When an O atom (neighbours Zn at 1.86 Å (which has 3 O), Zn at 1.90 Å (4 O), Zn at 1.91 Å (4 O); 2.55 Å from the defect) at interstitial H (charge 0; as H on metal; nearest metals Zn at 1.7 Å, Zn at 2.8 Å, Ga at 3.2 Å, Ga at 3.3 Å and Ga at 3.4 Å) in amorphous gallium-zinc oxide (2:1 Ga:Zn) is calculated with HSE06 on r2SCAN geometries (remark: a learned potential made the glass; this form is never the stable one in HSE06), the A_iso(¹⁷O) is -24.0 MHz, the smallest-magnitude ¹⁷O A-tensor principal component is 10.0 MHz, the intermediate-magnitude principal value of the ¹⁷O hyperfine tensor is 10.0 MHz and the principal value of A(¹⁷O) with the largest magnitude is -91.0 MHz.